Ti5Si3 (P63/mcm, No. 193)
functional: r²SCAN
surface energy of the most stable facet and termination: 2.01 J/m²
work function of the most stable termination of the lowest-energy surface: 4.36 eV
top-view Si coverage of the most stable facet: 45 %